formula & system & method & remark & result \\
\hline
hydroxylated m-ZrO2(-111) slab carrying 4.5 bridging OH per nm² & inhibitor layer of butylphosphonic acid (bound by BuPO3H2 + OH* → PC4H10O3* + H2O), 1.33 nm² cell & optB88-vdW//r²SCAN+rVV10 & r2SCAN+rVV10 missed its lab check on layers' densities and losses & saturation coverage (until sites run out or further molecules gain over 1.0 eV less than the first) 4.5 molecules per nm² \\
amorphous SiO2 with 4.1 OH/nm² & inhibitor layer of trichloro(propyl)silane (bound by Si(nPr)Cl3 + H* → SiC3H7Cl2* + HCl), 1.45 nm² cell & ωB97M-V//r²SCAN+rVV10 & r2SCAN+rVV10 missed its lab check on layers' densities and losses; one patch of a glass that a learned potential made; the slab has a lower form; this layer may not form & saturation coverage (until sites run out or further molecules gain over 0.5 eV less than the first) 2.8 molecules per nm² \\
aminated (001) facet of monoclinic HfO2 with bridge sites occupied by NH2 at 3.8 groups/nm² and OH at 3.8 groups/nm² & inhibitor layer of aniline (bound by aniline + NH2* → C6H6N* + NH3), 1.06 nm² cell & optB88-vdW//r²SCAN+rVV10 & r2SCAN+rVV10 missed its lab check on layers' densities and losses; the slab has a lower form & saturation coverage (until sites run out or further molecules gain over 0.5 eV less than the first) 3.8 molecules per nm² \\
bare Cu(111) & inhibitor layer of HCOOH (bound by HCOOH → CHO2* + ½ H2), 1.48 nm² cell & r²SCAN+rVV10 & this method missed its lab check on layers' densities and losses & saturation coverage (until sites run out or further molecules gain over 0.5 eV less than the first) 6.7 molecules per nm² \\
clean Co(0001) surface & inhibitor layer of acetic acid (bound by AcOH → C2H3O2* + ½ H2), 1.47 nm² cell & RPBE//r²SCAN+rVV10 & r2SCAN+rVV10 missed its lab check on layers' densities and losses & saturation coverage (until sites run out or further molecules gain over 0.9 eV less than the first) 5.4 molecules per nm² \\
amorphous Si2N2O functionalized with NH2 at 1.7/nm², OH at 3.4/nm² and NH at 3.4/nm² & inhibitor layer of (dimethylamino)trimethylsilane (bound by SiMe3(NMe2) + H* → SiC3H9* + C2H7N), 1.18 nm² cell & ωB97M-V//r²SCAN+rVV10 & r2SCAN+rVV10 missed its lab check on layers' densities and losses; one patch of a glass that a learned potential made; the slab has a lower form & saturation coverage (until sites run out or further molecules gain over 0.6 eV less than the first) 2.5 molecules per nm² \\
clean Pt(111) surface & inhibitor layer of pyridine (bound by pyridine → C5H4N* + ½ H2), 1.67 nm² cell & RPBE//r²SCAN+rVV10 & r2SCAN+rVV10 missed its lab check on layers' densities and losses & saturation coverage (until sites run out or further molecules gain over 1.1 eV less than the first) 3.6 molecules per nm² \\
clean W(110) surface & inhibitor layer of (dimethylamino)dimethyl(octyl)silane (bound by SiMe2(nOct)(NMe2) → SiC11H26N* + CH3*), 1.48 nm² cell & r²SCAN+rVV10 & this method missed its lab check on layers' densities and losses; this form may be reached only by further steps & saturation coverage (until sites run out or further molecules gain over 1.6 eV less than the first) 1.3 molecules per nm² \\
clean C54-TiSi2(001) surface & inhibitor layer of acetylacetone (enol) (bound by Hacac → C5H7O2* + H*), 1.57 nm² cell & rev-vdW-DF2//r²SCAN+rVV10 & r2SCAN+rVV10 missed its lab check on layers' densities and losses; the slab has a lower form & saturation coverage (until sites run out or further molecules gain over 1.7 eV less than the first) 2.6 molecules per nm² \\
clean Mo(110) surface & inhibitor layer of benzenethiol (bound by PhSH → C6H5* + S* + ½ H2), 1.54 nm² cell & RPBE//r²SCAN+rVV10 & r2SCAN+rVV10 missed its lab check on layers' densities and losses; the first product reacted further; this form may be reached only by further steps & saturation coverage (until sites run out or further molecules gain over 2.0 eV less than the first) 2.0 molecules per nm² \\
amorphous Al2O3 with 7.2 OH/nm² & inhibitor layer of benzotriazole (bound by benzotriazole + OH* → C6H4N3* + H2O), 1.11 nm² cell & ωB97M-V//r²SCAN+rVV10 & r2SCAN+rVV10 missed its lab check on layers' densities and losses; one patch of a glass that a learned potential made; the slab has a lower form & saturation coverage (until sites run out or further molecules gain over 0.8 eV less than the first) 3.6 molecules per nm² \\
clean Ru(0001) surface & inhibitor layer of p-toluidine (bound by toluidine → C7H8N* + ½ H2), 1.57 nm² cell & r²SCAN+rVV10 & this method missed its lab check on layers' densities and losses & saturation coverage (until sites run out or further molecules gain over 2.0 eV less than the first) 1.9 molecules per nm² \\